First-principles data

| compound | space group | method | remark | ω_max(Γ) [1/cm] |
|---|---|---|---|---|
| rhombohedral Ca₃Ni₇Si₂ | R3̄m | MACE-MPA-0 (machine-learned potential) | without LO-TO splitting | 354 |